DFT results

Calculations on C5 Hf2 Nb1 Ta2 [I4/mmm, tetragonal] with hybrid DFT (HSE06) (remark: doubtful: it includes the strain energy of another functional's geometry) yield an energy of formation of -0.87 eV per atom.

Calculations on L12 PdCu3 [Pm-3m] with r2SCAN+SOC (remark: doubtful: it includes the strain energy of another functional's geometry) yield an energy of formation of -0.10 eV per atom.

Calculations on calcium monophosphide (CaP) [P-62m, hexagonal] with BEEF-vdW yield an energy of formation of -1.13 eV per atom.

With DFT (PBEsol), we obtain for Rh2 W1 [Pnma, orthorhombic] an energy of formation of -0.29 eV per atom.

Calculations on gadolinium scandium oxide (GdScO3) [Pnma, orthorhombic] with DFT (r2SCAN) yield an energy of formation of -3.81 eV per atom.

With DFT (r2SCAN), we obtain for C4 Ce2 F1 Li3 O12 [P6_3/mmc, hexagonal] (remark: doubtful: it includes the strain energy of another functional's geometry) an energy of formation of -2.34 eV per atom.

Calculations on Cu3 Ga4 Ge1 Sr2 [P-4m2, tetragonal] with DFT (r2SCAN) yield an energy of formation of -0.35 eV per atom.

Calculations on Ag1 Cu5 [P4/mmm, tetragonal] with DFT (PBEsol) yield an energy of formation of 0.05 eV per atom.

With PET-OMat-S (machine-learned potential), we obtain for Al1 In1 P1 Sb1 [P222_1, orthorhombic] an energy of formation of -0.21 eV per atom.

Calculations on Pt3 Ru1 Y4 [P4/mmm, tetragonal] with optPBE-vdW (remark: doubtful: it includes the strain energy of another functional's geometry) yield an energy of formation of -1.07 eV per atom.

With hybrid DFT (HSE06), we obtain for B2 Fe3 [P4/mbm, tetragonal] (remark: doubtful: it includes the strain energy of another functional's geometry) an energy of formation of -0.15 eV per atom.

Calculations on Fe1 Ni2 Pt1 [Pm, monoclinic] with DFT (PBEsol) yield an energy of formation of -0.13 eV per atom.

With DFT (PBEsol), we obtain for Mn2GaGe [I4mm] an energy of formation of -0.19 eV per atom.

With r2SCAN+rVV10, we obtain for Zr4CoRu3Si4 [P-1] an energy of formation of -0.89 eV per atom.

Calculations on Co1 Ir2 W1 [Ama2, orthorhombic] with MACE-MPA-0 (machine-learned potential) yield an energy of formation of -0.25 eV per atom.

With optB88-vdW, we obtain for Cl10 Cs3 Rb1 Tl2 [Pmm2, orthorhombic] (remark: doubtful: it includes the strain energy of another functional's geometry) an energy of formation of -1.70 eV per atom.

With DFT (r2SCAN), we obtain for Ge1 O14 Si3 Y4 [P2_1, monoclinic] an energy of formation of -3.34 eV per atom.

With r2SCAN+SOC, we obtain for Ge1 La1 P1 Pd1 [P4/nmm, tetragonal] (remark: doubtful: it includes the strain energy of another functional's geometry) an energy of formation of -1.08 eV per atom.

With hybrid DFT (HSE06), we obtain for Be4SeO7 [R3] an energy of formation of -1.20 eV per atom.

Calculations on Ag2 Mg1 S2 Si1 Te2 [C2, monoclinic] with r2SCAN+D4 (remark: doubtful: it includes the strain energy of another functional's geometry) yield an energy of formation of -0.54 eV per atom.

With PET-MAD-S 1.6+D3(BJ) (machine-learned potential), we obtain for MgSnAt4 [C2/m] an energy of formation of -0.79 eV per atom.

With DFT (r2SCAN), we obtain for Hf2 Nb1 Si4 Ta3 W2 [Pm, monoclinic] an energy of formation of -0.52 eV per atom.

With r2SCAN+D3(BJ), we obtain for H6SeSBr2 [R3m] (remark: doubtful: it relaxed to a cell whose proportions differ from the given one's by over 8%) an energy of formation of -0.27 eV per atom.

With DFT (LDA), we obtain for Nb1 Sb1 Se4 [C2/m, monoclinic] (remark: doubtful: it includes the strain energy of another functional's geometry) an energy of formation of -0.46 eV per atom.